DFT results

Ga4Se3S (P63mc, no. 186) (-2.4% biaxial strain parallel to (0001)) was studied in SevenNet-0+D3(BJ) (machine-learned potential), where its energy relative to the unstrained cell equals 8.974 meV/atom and its mean in-plane stress, positive in tension equals -2.643 GPa.
Within r2SCAN+D3(BJ), Ir4P4Te3S (R3, no. 146) (+3% biaxial strain parallel to (0001)) is found to have an energy relative to the unstrained cell of 28.33 meV/atom and a mean in-plane stress, positive in tension of 8.178 GPa.
Within PBEsol, RbSbF6 (Fm-3m, no. 225) is found to have a calculated smallest direct gap of 5.419 eV.
Within optB86b-vdW, SbGa3P3As (R3m) (remark: doubtful: it includes the strain energy of another functional's geometry) is found to have an energy of formation of -0.14 eV per atom.
Within r²SCAN, NaSrBa2 (P4mm, no. 99) (lattice fixed to that of Ba2SrCa) is found to have a density of states within about 0.2 eV of the Fermi level of 1.216 states/eV per atom, a mean Fermi velocity of 2.863 10⁵ m/s, a Drude plasma energy (mean over directions) of 2.495 eV, a Drude plasma energy (in the basal plane) of 2.688 eV, a Drude plasma energy (along c) of 2.054 eV and a resistivity times mean free path, ρλ (mean over directions) of 27.72 10⁻¹⁶ Ω m².
Within LDA, CdSiN2 (I-42d, no. 122) (-1.2% biaxial strain parallel to (001)) (remark: without LO-TO splitting) is found to have a top optical phonon of 917 cm⁻¹.
Within LDA, Al5P2As2Sb (R3m, no. 160) is found to have a volume of 22.7 Å³ per atom.
GaInFeMn (Pmmm, no. 47) (-2% biaxial strain parallel to (010)) was studied in PBEsol (remark: without LO-TO splitting), where its top optical phonon equals 255 cm⁻¹.
PbCa2S3 (P-3m1, no. 164) was studied in PBEsol, where its elastic constant C13 equals 43.43 GPa, its elastic constant C33 equals 102.0 GPa, its elastic constant C44 equals 49.38 GPa, its Poisson's ratio (Hill average) equals 0.246, its longitudinal speed of sound in a polycrystal equals 4.955 km/s and its transverse speed of sound in a polycrystal equals 2.875 km/s.
Within HSE06, HgMg5S2Te4 (P3m1, no. 156) is found to have a volume of 30.1 Å³ per atom.
Within PBEsol, ZnMg3N (Pm-3m, no. 221) (remark: without LO-TO splitting) is found to have a top optical phonon of 505 cm⁻¹.
hexagonal Al4SiC4 (uniaxial strain ε = +2% along [1-100]) was studied in PET-OMat-S+D3(BJ) (machine-learned potential) (remark: without LO-TO splitting), where its top optical phonon equals 879 cm⁻¹.
Mg4SeTe3 (R3m, no. 160) (-2.4% biaxial strain parallel to (0001)) was studied in mBJ, where its calculated smallest direct gap equals 2.975 eV.
Within PET-OMat-S (machine-learned potential), Ga2NbTa3B2 (Cm, no. 8) is found to have a bulk modulus of 164 GPa.
CuPdScGe2 (I-4m2, no. 119) (-2.4% biaxial strain parallel to (001)) was studied in r²SCAN, where its volume equals 16.0 Å³ per atom.
Within MACE-MPA-0 (machine-learned potential), Al4Ga2CuY (P4/mmm, no. 123) is found to have an elastic constant C44 of 51.53 GPa, a Poisson's ratio (Hill average) of 0.279, a longitudinal speed of sound in a polycrystal of 5.744 km/s, a transverse speed of sound in a polycrystal of 3.181 km/s and an elastic Debye temperature of 403.9 K.